monoclinic Cs6RbKAu4P4 (space group Cm, no. 8)
functional: HSE06
remark: doubtful
conduction-band effective mass: 0.44 m₀

LaH2I (space group R-3m), sheet, 2 layers
functional: rVV10
conduction-band effective mass: 1.55 m₀

KNaHg2Br6 (space group R-3)
functional: r2SCAN
conduction-band effective mass: 0.56 m₀

rhombohedral Ga6NP4As (space group R3, no. 146)
functional: PBEsol
conduction-band effective mass: 0.07 m₀

monoclinic AgCdAlTe3 (space group Cm, no. 8)
functional: r2SCAN+D4
conduction-band effective mass: 0.13 m₀

rhombohedral NiO2 (nickel dioxide) (space group R-3m, no. 166), sheet, 4-layer-thick film
functional: rVV10
conduction-band effective mass: 0.87 m₀

3R-indium monoselenide, sheet, layer number N = 1
functional: rVV10
conduction-band effective mass: 0.17 m₀

rhombohedral Al5P3AsSb (space group R3m, no. 160)
functional: r2SCAN+rVV10
conduction-band effective mass: 0.33 m₀

orthorhombic Ba3MgGe2 (space group Ibam, no. 72)
functional: HSE06
conduction-band effective mass: 0.28 m₀

orthorhombic Al5P2AsSb2 (space group Imm2, no. 44)
functional: HSE06
conduction-band effective mass: 0.33 m₀

tetragonal KNa2VO4 (space group I-42m, no. 121)
functional: MS0
conduction-band effective mass: 2.32 m₀

monoclinic Hf4ZrSe10 (space group C2/m, no. 12)
functional: r2SCAN
remark: doubtful
conduction-band effective mass: 0.49 m₀